Calculated properties

Ag3AuHg2O8 in P-1, no. 2, +2% strain along the [100] axis, no transverse cell relaxation by HSE06 => calculated lowest direct band-gap energy E_dir 2.040 eV, total energy per atom referenced to zero strain 2.037 meV/atom, uniaxial stress (tension positive) 2.936 GPa
S3Sn2Zn in I4/mmm, no. 139 by rVV10 => D(E) averaged from about 0.2 eV below to about 0.2 eV above EF 0.084 states/eV per atom
NaLiGeTeO6 in R3, -1% biaxial strain in the (0001) plane by r2SCAN => total energy per atom referenced to zero strain 2.808 meV/atom, mean in-plane stress σ∥ (positive = tensile) -3.643 GPa
Cu2GeIn2Se8Si in C2, no. 5 by HSE06 => calculated lowest direct band-gap energy E_dir 1.932 eV